DFT results

* TaSb$_3$S$_8$ in R-3m, #166: r²SCAN+rVV10 absorption of a small sphere in water (400 to 700 nm) 7.8 μm²/μm³, absorption of a small sphere in water (700 to 1350 nm) 11 μm²/μm³
* La$_3$Pt$_4$Ga$_2$ in C2/m, #12: DFT (r2SCAN) absorption of a small sphere in water (400 to 700 nm) 17 μm²/μm³, absorption of a small sphere in water (700 to 1350 nm) 6.2 μm²/μm³
* Ba$_2$Pd$_4$Ga$_3$Si in P-4m2, #115: DFT (r2SCAN) absorption of a small sphere in water (400 to 700 nm) 32 μm²/μm³, absorption of a small sphere in water (700 to 1350 nm) 4.4 μm²/μm³
* Ca2ZnGe3 in P63/mmc: DFT (r2SCAN) absorption of a small sphere in water (400 to 700 nm) 9.5 μm²/μm³, absorption of a small sphere in water (700 to 1350 nm) 2.1 μm²/μm³
* BaRh$_5$As$_2$ in Immm, #71: DFT (r2SCAN) absorption of a small sphere in water (400 to 700 nm) 16 μm²/μm³, absorption of a small sphere in water (700 to 1350 nm) 4.3 μm²/μm³
* Sc$_4$MgIr$_2$Cu in R-3m, #166: DFT (r2SCAN) absorption of a small sphere in water (400 to 700 nm) 16 μm²/μm³, absorption of a small sphere in water (700 to 1350 nm) 8.8 μm²/μm³
* Pd$_3$BiP in Pnma, #62: DFT (r2SCAN) absorption of a small sphere in water (400 to 700 nm) 16 μm²/μm³, absorption of a small sphere in water (700 to 1350 nm) 4.1 μm²/μm³
* Ca$_4$In$_2$O in I4$_1$/amd, #141: DFT (r2SCAN) absorption of a small sphere in water (400 to 700 nm) 17 μm²/μm³, absorption of a small sphere in water (700 to 1350 nm) 3.7 μm²/μm³
* Y3IrAu2 in P4/mmm: DFT (r2SCAN) absorption of a small sphere in water (400 to 700 nm) 26 μm²/μm³, absorption of a small sphere in water (700 to 1350 nm) 6.8 μm²/μm³
* Sc2GaSi in Amm2: DFT (r2SCAN) absorption of a small sphere in water (400 to 700 nm) 15 μm²/μm³, absorption of a small sphere in water (700 to 1350 nm) 7.9 μm²/μm³
* ScRhSi3 in Cmmm: DFT (r2SCAN) absorption of a small sphere in water (400 to 700 nm) 13 μm²/μm³, absorption of a small sphere in water (700 to 1350 nm) 7.2 μm²/μm³
* Sc6InAl in P4/mmm: DFT (r2SCAN) absorption of a small sphere in water (400 to 700 nm) 24 μm²/μm³, absorption of a small sphere in water (700 to 1350 nm) 5.1 μm²/μm³
* ScHf$_2$Zr$_4$Ti in P4/mmm, #123: DFT (r2SCAN) absorption of a small sphere in water (400 to 700 nm) 17 μm²/μm³, absorption of a small sphere in water (700 to 1350 nm) 4.7 μm²/μm³
* Hf4SiC2P in P-6m2: DFT (r2SCAN) absorption of a small sphere in water (400 to 700 nm) 15 μm²/μm³, absorption of a small sphere in water (700 to 1350 nm) 4.2 μm²/μm³
* SrCaGa2Si2 in P63/mmc: DFT (r2SCAN) absorption of a small sphere in water (400 to 700 nm) 14 μm²/μm³, absorption of a small sphere in water (700 to 1350 nm) 7.0 μm²/μm³
* Ca$_2$PtGeSi$_2$ in Fmmm, #69: DFT (r2SCAN) absorption of a small sphere in water (400 to 700 nm) 12 μm²/μm³, absorption of a small sphere in water (700 to 1350 nm) 8.5 μm²/μm³
* Pd$_2$ZrSb in P6$_3$/mmc, #194: DFT (r2SCAN) absorption of a small sphere in water (400 to 700 nm) 12 μm²/μm³, absorption of a small sphere in water (700 to 1350 nm) 5.3 μm²/μm³
* Y3Cu4Sn4 in Immm: DFT (r2SCAN) absorption of a small sphere in water (400 to 700 nm) 12 μm²/μm³, absorption of a small sphere in water (700 to 1350 nm) 4.9 μm²/μm³
* Mg5CuZn in P4/mmm: DFT (r2SCAN) absorption of a small sphere in water (400 to 700 nm) 8.9 μm²/μm³, absorption of a small sphere in water (700 to 1350 nm) 3.5 μm²/μm³
* hafnium lead carbide MAX phase: DFT (r2SCAN) absorption of a small sphere in water (400 to 700 nm) 15 μm²/μm³, absorption of a small sphere in water (700 to 1350 nm) 6.5 μm²/μm³
* MgPdCuGe in F-43m, #216: DFT (r2SCAN) absorption of a small sphere in water (400 to 700 nm) 14 μm²/μm³, absorption of a small sphere in water (700 to 1350 nm) 11 μm²/μm³
* Y8P3Se4S in R-3m: DFT (r2SCAN) absorption of a small sphere in water (400 to 700 nm) 19 μm²/μm³, absorption of a small sphere in water (700 to 1350 nm) 19 μm²/μm³
* MgZr$_4$Zn in P4/mmm, #123: DFT (r2SCAN) absorption of a small sphere in water (400 to 700 nm) 14 μm²/μm³, absorption of a small sphere in water (700 to 1350 nm) 4.3 μm²/μm³
* Sr$_4$Cu$_3$Al in Pmm2, #25: DFT (r2SCAN) absorption of a small sphere in water (400 to 700 nm) 40 μm²/μm³, absorption of a small sphere in water (700 to 1350 nm) 7.2 μm²/μm³